DFT results

formula  symmetry  theory  result
CuO8P2Te  P21/m  r2SCAN shifted to the HSE06 gap  photon energy hν at the 1 per micron onset of direct absorption 4.20 eV; calculated E_onset − Eg 0.12 eV; photon energy hν at the 10 per micron onset of direct absorption 4.26 eV; direct absorption coefficient at 589 nm 0.00 per μm; η_max of an ideal 0.5 μm thick solar cell (direct transitions only) 0.0 %
Ag2Cl6K2Mg  R-3m  r2SCAN+rVV10 shifted to the HSE06 gap  n(0) 1.70; electronic part of the relative permittivity (εel) 2.90; 589 nm refractive index 1.73; zero-frequency electronic birefringence Δn(0) 0.057; 589 nm birefringence 0.066; reciprocal dispersive power 32
zinc silicate-III  Pnma  r²SCAN  average atomic basin volume of zinc from Bader analysis 10.6 Å³; average atomic basin volume of silicon from Bader analysis 2.8 Å³; average atomic basin volume of oxygen from Bader analysis 15.6 Å³
Cr2F8LiMn  Cmm2  r2SCAN+U  NV (300 K) 2.2e+21 per cm³; ΔE to next VB (same spin) 0.92 eV; energy offset to the valence-band maximum of the other spin channel 2.04 eV
C8H14N2O2  P-1  r2SCAN+SOC  r2SCAN-calculated gap including spin-orbit effects 3.29 eV
La5MgAl3  P63/mcm  r²SCAN  CIELAB lightness L* 83; CIELAB red-green coordinate a* -1; CIE b* 0.00; metric chroma C*ab 1
CuFe2La6  Immm  r²SCAN  mean atomic volume 29 Å³ per atom
Ir3Lu5  P63/mcm  r²SCAN  average atomic basin volume of lutetium from Bader analysis 15.8 Å³; average atomic basin volume of iridium from Bader analysis 31.2 Å³